compound; space group; functional; result
tetragonal ScMgPt₆; P4/mmm, No. 123; r2SCAN; cell volume per atom 15.4 A^3/atom
cubic AgMnCr₄Se₈; F-43m, No. 216; r2SCAN; "saturation magnetization 0.62 T; spin polarization P at the Fermi energy 100 %"
orthorhombic V₃Au; Cmmm, No. 65; r2SCAN; "3d-projected local density of states at the Fermi level per eV per vanadium atom 0.74; 5d-projected local density of states at the Fermi level per eV per gold atom 0.11"
rhombohedral Ba₆Y₂W₃O₁₈; R-3m, No. 166; r²SCAN shifted to the HSE06 gap; "long-wavelength refractive index 2.08; electronic dielectric constant 4.32; index of refraction at 589 nm 2.13; long-wavelength Δn 0.044; birefringence at 589 nm 0.048; Abbe number 29"
orthorhombic Ca₂Ag₅Zn₄; Fmmm, No. 69; r2SCAN; "interband part of Im ε(ω) at a photon energy of 3 eV 4.3; interband part of Im ε(ω) at a photon energy of 5 eV 3.7"
monoclinic DyP₅; P2₁/m, No. 11; r2SCAN; "ratio of bulk modulus to shear modulus 1.52; longitudinal wave speed cL 5.57 km s⁻¹; S-wave velocity VS 3.30 km s⁻¹; average speed of sound 3.65 km s⁻¹; Debye temperature 398 K; minimum phonon thermal conductivity 0.91 W/(m·K)"
monoclinic Pt₃SnBi₅; P2/m, No. 10; r²SCAN+rVV10; DOS at EF 0.32 per eV per atom
monoclinic Ca₂InTaO₆; C2/m, No. 12; r2SCAN; "mean atoms-in-molecules (AIM) charge on Ca 1.62 e; mean atoms-in-molecules (AIM) charge on In 1.99 e; mean atoms-in-molecules (AIM) charge on Ta 3.01 e; mean atoms-in-molecules (AIM) charge on O -1.37 e"